With AM05, we obtain for Pb$_{3}$SnTe$_{4}$ [C2/m, monoclinic] (remark: doubtful) a m$_{e}$* of 0.12 m_e.